Calculated properties

TiMoSe$_4$ in #12, sheet, 2 ML / HSE06+D3(BJ) / average DOS within approximately ±0.2 eV of the Fermi level 0.292 states/eV per atom
RbHgBr$_3$ (001) in #12, 15.3 Å thick layer / DFT (LDA) / ionization potential (IP) 6.4 eV
Zn$_4$STe$_3$ in #8 / GW (G0W0@PBE) / median photon energy of the optical transitions 5.538 eV
WTi$_7$Si$_5$Ge$_3$ in #6, neutral titanium vacancy defect (site 6 of 7), 32-atom supercell, elemental reference states / DFT (PBEsol) / energy of formation 2.3 eV
alpha-cristobalite SiO2 in P41212, (001) surface, 7.0 Å film / DFT (LDA) / electron affinity χ 4.7 eV; vs observed: SiO2 (amorphous): electron affinity 0.9 eV (300 K, approximate)
PbFe$_2$P$_4$O$_{14}$ in #2 / hybrid DFT (HSE06) (remark: not the ground state) / computed largest eigenvalue gap in the neighborhood of the Fermi level 3.744 eV / computed energy gap between occupied and unoccupied states 3.744 eV / maximum spin magnetic moment on a single atom 4.242 Bohr magnetons
BaAuCu in #187, platinum dopant on a gold site, 1 of 8 replaced / DFT (PBEsol) (remark: doubtful) / average DOS within approximately ±0.4 eV of the Fermi level 0.387 states/eV per atom
Y$_2$VAsO$_8$ in #119 / DFT (PBEsol) (remark: without LO-TO splitting) / highest Γ-point phonon frequency 895 cm^-1
double perovskite MgLa$_2$GeO$_6$, potassium dopant on a lanthanum site, 1 of 6 replaced / DFT (r2SCAN) / a 5.529 angstrom / lattice constant c 13.38 angstrom / average bond length at the dopant site (3 nearest neighbors) 2.648 angstrom / change in average atomic volume 0.615 %
CaCoSb$_2$, (101) film, slab thickness of about 8 Å, surface indexed in the ordered cell / DFT (LDA) / average DOS within approximately ±0.2 eV of the Fermi level 0.483 states/eV per atom
Ca$_3$Ru$_4$Ge$_4$ in #217 / DFT (LDA) / average DOS within approximately ±0.4 eV of the Fermi level 0.547 states/eV per atom
Sr$_2$ZnTeO$_6$ in #12, silver dopant on a zinc site, 1 of 4 replaced / r²SCAN+rVV10 / ΔE$_{sub}$ 4.1 eV
In$_2$AlAs$_2$Sb (100) in #119, 10.8 Å thick layer / r²SCAN+SOC / ionization potential (IP) 4.8 eV
stannite-type Cu$_2$CdSiTe$_4$ / DFT (r2SCAN) / a 6.147 angstrom / lattice constant c 11.86 angstrom; vs observed: a = 6.073 Å (tetragonal)
RuPt$_4$Pd (110) in #123, 3.9 Å thick layer / MS-B86bl (remark: doubtful) / average DOS within approximately ±0.2 eV of the Fermi level 1.344 states/eV per atom
Ti$_2$IrSi$_2$ (100) in #127, 12.2 Å thick layer / r²SCAN+rVV10 / computed band gap 0.0 eV
Bi5S8 in F-43m, Se substituting for S (3-fold site), 1 in 16 / OFR2 (remark: doubtful: the cell's symmetry or starting geometry may have kept it from a lower structure) / average DOS within approximately ±0.4 eV of the Fermi level 0.344 states/eV per atom
Mg$_2$CdZnSe$_4$ in #8 / DFT (r2SCAN) / formation energy -1.1 eV/atom
Ga$_8$AsSb$_7$ in #3, neutral antimony vacancy defect (site 1 of 3), 32-atom supercell, elemental reference states / DFT (r2SCAN) (remark: doubtful) / energy of formation 3.2 eV
W3MoS2Se6 in P-6m2, neutral Se vacancy (site 2 of 3), 36-atom cell / r²SCAN+rVV10 / mean radial shift ⟨Δr⟩ of the defect's first neighbours (negative if inward) -0.061 angstrom / largest displacement magnitude among host-lattice atoms 0.065 angstrom
BaSrTiMnSe$_6$ in #156 / PET-OMat-S (machine-learned potential) (remark: doubtful: the cell and its end members may not have kept one structure) / Ba$_2$TiMnSe$_6$–Sr$_2$TiMnSe$_6$ mixing energy (P$\bar{3}$m1 endmembers as reference) 1.669 meV/atom
rocksalt CaPo / DFT (PBEsol) / polycrystalline longitudinal sound velocity 3.264 km s⁻¹ / polycrystalline transverse sound velocity 1.888 km s⁻¹ / θ$_D$ from elastic constants 193.3 K
InGaBi$_2$ (110) in #122, 4.6 Å thick layer / BEEF-vdW / ionization potential (IP) 4.6 eV
hexagonal perovskite Ba$_5$Nb$_4$O$_{15}$, manganese dopant on a niobium site (3-fold site), 1 of 4 replaced / hybrid DFT (HSE06) / net spin magnetization integrated over the cell 2 Bohr magnetons
Cu$_2$ZnGeTe$_4$ in #82, tin dopant on a tellurium site, 1 of 16 replaced / hybrid DFT (HSE06) / computed energy gap between occupied and unoccupied states 0.000 eV
hcp Al in P63/mmc / hybrid DFT (HSE06) / average DOS within approximately ±0.4 eV of the Fermi level 0.361 states/eV per atom
LiUO$_3$ in #161 / hybrid DFT (HSE06) / computed energy gap between occupied and unoccupied states 3.450 eV / maximum spin magnetic moment on a single atom 1.076 Bohr magnetons
InAl$_2$N$_2$As in #8, carbon dopant on a nitrogen site (site 1 of 4), 1 of 12 replaced / r²SCAN+SOC (remark: doubtful: it includes the strain energy of another functional's geometry) / ΔE$_{sub}$ 2.3 eV
Sc4InAl in P-6m2, (11-20) surface, 4.9 Å film / hybrid DFT (HSE06) (remark: doubtful: it includes the strain energy of another functional's geometry) / E$_{surf}$ 1.2 J m-2
La$_2$Cr$_2$C$_3$ in #12, neutral nitrogen in an interstitial position, supercell of 28 atoms / DFT (r2SCAN) / average DOS within approximately ±0.4 eV of the Fermi level 0.626 states/eV per atom
HfTa$_2$AlC$_2$ in #194, titanium dopant on a hafnium site, 12.5% Ti doping / DFT (LDA) / average DOS within approximately ±0.4 eV of the Fermi level 0.286 states/eV per atom
CaSb (10$\bar{1}$0) in #194, 16.4 Å thick layer / revTPSS (remark: doubtful) / vacuum work function 2.9 eV